DFT results

rubidium-intercalated graphite (RbC₈)
functional: SCAN
theoretical energy band gap: 0.00 eV
experiment: band gap = 0 eV (a metal, no gap)